[r2SCAN+rVV10 shifted to the HSE06 gap] Cs₂S₄Zn₃ in Ibam: E_onset (direct absorption, α = 1/μm) = 4.13 eV, calculated onset energy in excess of the band gap E_g = 0.04 eV, E_onset (direct absorption, α = 10/μm) = 4.96 eV, direct absorption coefficient at 589 nm = 0.00 per μm, limiting efficiency of a 0.5-micrometre-thick solar cell based on the direct absorption spectrum = 0.0 %
[r2SCAN shifted to the HSE06 gap] CsNaHfO3 in Cmcm: E_onset (direct absorption, α = 1/μm) = 6.12 eV, calculated onset energy in excess of the band gap E_g = 0.70 eV, E_onset (direct absorption, α = 10/μm) = 6.63 eV, direct absorption coefficient at 589 nm = 0.00 per μm, limiting efficiency of a 0.5-micrometre-thick solar cell based on the direct absorption spectrum = 0.0 %
[r2SCAN shifted to the HSE06 gap] lithium orthotitanate in Cmcm: E_onset (direct absorption, α = 1/μm) = 6.61 eV, calculated onset energy in excess of the band gap E_g = 0.15 eV, E_onset (direct absorption, α = 10/μm) = 6.76 eV, direct absorption coefficient at 589 nm = 0.00 per μm, limiting efficiency of a 0.5-micrometre-thick solar cell based on the direct absorption spectrum = 0.0 %
[r2SCAN shifted to the HSE06 gap] trirutile-type magnesium tantalate: E_onset (direct absorption, α = 1/μm) = 5.02 eV, calculated onset energy in excess of the band gap E_g = 0.58 eV, E_onset (direct absorption, α = 10/μm) = 5.07 eV, direct absorption coefficient at 589 nm = 0.00 per μm, limiting efficiency of a 0.5-micrometre-thick solar cell based on the direct absorption spectrum = 0.0 %
[r2SCAN+rVV10 shifted to the HSE06 gap] FO₆STc in P2₁/c: E_onset (direct absorption, α = 1/μm) = 4.43 eV, calculated onset energy in excess of the band gap E_g = 0.06 eV, E_onset (direct absorption, α = 10/μm) = 4.47 eV, direct absorption coefficient at 589 nm = 0.00 per μm, limiting efficiency of a 0.5-micrometre-thick solar cell based on the direct absorption spectrum = 0.0 %
[r2SCAN+U shifted to the HSE06 gap] CsF₅MnRb in Pmmm: E_onset (direct absorption, α = 1/μm) = 6.50 eV, calculated onset energy in excess of the band gap E_g = 2.39 eV, E_onset (direct absorption, α = 10/μm) = 6.90 eV, direct absorption coefficient at 589 nm = 0.00 per μm, limiting efficiency of a 0.5-micrometre-thick solar cell based on the direct absorption spectrum = 0.0 %
[r2SCAN shifted to the HSE06 gap] O₈PbS₂Zn in R3̄: E_onset (direct absorption, α = 1/μm) = 6.45 eV, calculated onset energy in excess of the band gap E_g = 0.38 eV, E_onset (direct absorption, α = 10/μm) = 6.70 eV, direct absorption coefficient at 589 nm = 0.00 per μm, limiting efficiency of a 0.5-micrometre-thick solar cell based on the direct absorption spectrum = 0.0 %
[r2SCAN+rVV10 shifted to the HSE06 gap] Br₈CsGe₂La in P1̄: E_onset (direct absorption, α = 1/μm) = 3.90 eV, calculated onset energy in excess of the band gap E_g = 0.20 eV, E_onset (direct absorption, α = 10/μm) = 4.01 eV, direct absorption coefficient at 589 nm = 0.00 per μm, limiting efficiency of a 0.5-micrometre-thick solar cell based on the direct absorption spectrum = 0.1 %
[r2SCAN shifted to the HSE06 gap] LaAlUO6 in P-31c: E_onset (direct absorption, α = 1/μm) = 3.97 eV, calculated onset energy in excess of the band gap E_g = 0.23 eV, E_onset (direct absorption, α = 10/μm) = 4.69 eV, direct absorption coefficient at 589 nm = 0.00 per μm, limiting efficiency of a 0.5-micrometre-thick solar cell based on the direct absorption spectrum = 0.1 %
[r2SCAN shifted to the HSE06 gap] Li4InSbO6 in C2: E_onset (direct absorption, α = 1/μm) = 5.26 eV, calculated onset energy in excess of the band gap E_g = 0.41 eV, E_onset (direct absorption, α = 10/μm) = 5.78 eV, direct absorption coefficient at 589 nm = 0.00 per μm, limiting efficiency of a 0.5-micrometre-thick solar cell based on the direct absorption spectrum = 0.0 %
[r2SCAN shifted to the HSE06 gap] As₃O₉Y in Cc: E_onset (direct absorption, α = 1/μm) = 5.88 eV, calculated onset energy in excess of the band gap E_g = 0.42 eV, E_onset (direct absorption, α = 10/μm) = 6.38 eV, direct absorption coefficient at 589 nm = 0.00 per μm, limiting efficiency of a 0.5-micrometre-thick solar cell based on the direct absorption spectrum = 0.0 %
[r2SCAN+U shifted to the HSE06 gap] KMn(HSO₄)(SO₄)·2H₂O in P1: E_onset (direct absorption, α = 1/μm) = 7.62 eV, calculated onset energy in excess of the band gap E_g = 1.87 eV, E_onset (direct absorption, α = 10/μm) = 7.95 eV, direct absorption coefficient at 589 nm = 0.00 per μm, limiting efficiency of a 0.5-micrometre-thick solar cell based on the direct absorption spectrum = 0.0 %